Computed values

With RPBE-D3//r2SCAN+rVV10, we obtain for MoCl5 adsorbed on amorphous SiO2 with 4.1 F per nm² (coverage 0.69 per nm², intact) (remark: not checked against measurements; one small patch, and a learned potential made the glass; the surface is metastable, as it has a lower form) an adsorption energy, defined as E(adsorbate/surface) − E(surface) − E(free adsorbate) of -0.57 eV.
Calculations on the reaction cyclo[CH(SiH<sub>3</sub>)CHCHCHCH]* → cyclo[CH(SiH<sub>2</sub>)CHCHCHCH]* + H* on Si-terminated CoSi<sub>2</sub>(111) with harmonic transition-state theory on RPBE//rev-vdW-DF2 (remark: DFT didn't follow the whole path; the reactant is unbound in this method, so this means little) yield a log10 k<sub>f</sub>(200 °C) in s⁻¹ of 5.6, a log10 k<sub>f</sub>(300 °C) in s⁻¹ of 6.9 and a log10 k<sub>f</sub>(400 °C) in s⁻¹ of 7.8.
With B3LYP-D4/C-PCM, we obtain for the second transition state in the aqueous cleavage of the Y-O bond of YCl2(H2O)-OY(OH)2(H2O) (a cluster model of Y2O3) by HCl (3 further explicit waters, etchant at 1 mol/L, its parts already together, a path on which the metal first binds the new group; at this point: 2 H transfers) an Y-O bond distance (bond to the leaving group) of 2.465 Å and an imaginary frequency magnitude of 910 cm^-1.
With HSE06 on r2SCAN geometries, we obtain for a Ga atom (with a share of the trapped electrons; neighbours O at 1.88, 1.91 and 2.15 Å; nearest metal Zn at 2.43 Å; 2.56 Å from the defect) at interstitial H (charge -1; as a hydroxyl; nearest metals In at 2.5 Å, Ga at 2.6 Å, Ga at 2.7 Å, In at 2.8 Å and Ga at 2.9 Å) in a-InGaZnO<sub>4</sub> (remark: such values missed their lab check; a learned potential made the glass; metals trap two of the electrons, and in HSE06 such forms are almost never as stable as charge +1; the sign means little, as η is near 1) a quadrupole interaction constant C_Q of the ⁷¹Ga nucleus of -36.6 MHz and an EFG asymmetry parameter η of 0.99.